- amorphous InGaZnO4 of low density (5.24 g/cm³), O atom (bonded to 1 In and 2 Ga; 3.42 Å from the defect) at an O vacancy holding two H (charge 0; as two H on metals; the missing O was bonded to 2 Ga and 1 Zn; nearest metals Zn at 1.7 Å, Ga at 2.0 Å, Ga at 2.7 Å, Zn at 2.8 Å and Zn at 3.5 Å): LAK on r²SCAN geometries (remark: such values missed their lab check; a learned potential made the glass; includes a lasting rearrangement of the glass) quadrupole coupling C_Q of ¹⁷O 5.37 MHz